SrLa5In3 in P-62m by r²SCAN → net magnetic moment 0.2 μB/atom
Zr3PdPt2Zn2Al in Amm2 by r²SCAN → electrons per atom (filled shells, Zr 4d) 3.1, band centre from the Fermi level (filled shells, Zr 4d) -2.57 eV, electrons per atom (filled shells, Pd 4d) 9.4, band centre from the Fermi level (filled shells, Pd 4d) -3.77 eV, electrons per atom (filled shells, Pt 5d) 8.9, band centre from the Fermi level (filled shells, Pt 5d) -4.19 eV
C14H18O6 in P-1 by r²SCAN+rVV10 → elastic constant (C11) 24.0 GPa, elastic constant (C12) 21.1 GPa, elastic constant (C13) 19.5 GPa, elastic constant (C22) 44.1 GPa, elastic constant (C23) 25.3 GPa, elastic constant (C33) 27.7 GPa
RbBe4P3 in P4/mmm by r²SCAN → quadrupole coupling size (Be) 0.586 MHz, highest NQR line (Be) 0.308 MHz
Mo2IrPt in Pmm2 by r²SCAN → absorption of a small sphere in water (400 to 700 nm) 6.7 μm²/μm³, absorption of a small sphere in water (700 to 1350 nm) 4.1 μm²/μm³
SmRh2Si2 in I4/mmm by r²SCAN → field gradient Vzz (Rh) -1.98 ×10²¹ V/m², field gradient's asymmetry (Rh) 0.00, field gradient Vzz (Si) 1.25 ×10²¹ V/m², field gradient's asymmetry (Si) 0.00
CsBiVI6 in P312 by r²SCAN+U+rVV10 → volume 48 Å³/atom
Ca5(PO4)3 in P63/m by r²SCAN → electrons per atom (filled shells, P 3p) 1.0, band centre from the Fermi level (filled shells, P 3p) -9.17 eV, electrons per atom (filled shells, O 2p) 5.2, band centre from the Fermi level (filled shells, O 2p) -6.86 eV
Cs2HgZnF6 in Fm-3m by r²SCAN → r2SCAN gap without the coupling 2.33 eV
FrCeAgTe3 in P21/m by r²SCAN+rVV10 → electrons per atom (filled shells, Ag 4d) 9.9, band centre from the valence band top (filled shells, Ag 4d) -4.02 eV, electrons per atom (filled shells, Ce 5d) 2.2, electrons per atom (filled shells, Ce 4f) 1.1, band centre from the valence band top (filled shells, Ce 4f) -0.99 eV, electrons per atom (filled shells, Te 5s) 1.7
Rh3Ga5 in P-1 by r²SCAN → volume 15 Å³/atom
Y8Rh5C12 in C2/m by r²SCAN → states at the Fermi level 0.20 per eV per atom
K2PbSnTe4 in I-42m by r²SCAN + spin-orbit coupling → valence spin splitting 2 meV, conduction spin splitting 71 meV
SrYAlS4 in P21/m by r²SCAN → field gradient Vzz (Sr) -4.33 ×10²¹ V/m², field gradient's asymmetry (Sr) 0.62, quadrupole coupling size (Sr) 31.9 MHz, highest NQR line (Sr) 5.15 MHz, field gradient Vzz (Y) 7.43 ×10²¹ V/m², field gradient's asymmetry (Y) 0.72
Rb2Ag2HfTe4 in C222 by HSE06 → theoretical band gap 2.1 eV
Rb3Na3CrBr8 in C2/m by r²SCAN+U+rVV10 → energy above hull 47 meV/atom, density 3.42 g/cm³
FeGa2S4 in I-4 by r²SCAN → mean Bader basin volume (Fe) 13.4 Å³, mean Bader basin volume (Ga) 12.5 Å³, mean Bader basin volume (S) 27.5 Å³
TlSn5Br12 in C2/m by r²SCAN+rVV10 → net magnetic moment 0.1 μB/atom
PdC10N2H10Cl2 in P-1 by HSE06 → theoretical least direct gap 4.11 eV, theoretical band gap with spin-orbit coupling 4.03 eV
Sr3V2O3S4 in P63 by r²SCAN → magnetisation 0.098 T
La2Au3Ga4Ge in P-4m2 by r²SCAN → nearest neighbours (Au–Ga) 2.50 Å, nearest neighbours (Ga–Ge) 2.62 Å, nearest neighbours (La–Ga) 3.39 Å
Fe2AlO2(BO3) in Pbam by HSE06 → sizes of the largest moments within atomic spheres (Fe) 3.41 μB, sizes of the largest moments within atomic spheres (O) 0.11 μB
Na3Tb2TmS6 in C2/m by r²SCAN → electron density of states mass 1.4 m_e, effective density of conduction states at 300 K 4.1e+19 per cm³, distance to the next conduction band 0.41 eV, hole mass 1.0 m_e, hole density of states mass 2.0 m_e, effective density of valence states at 300 K 7.1e+19 per cm³
NbGaSb in P4/nmm by r²SCAN → resistivity times mean free path along worst axis 52.0 ×10⁻¹⁶ Ω m²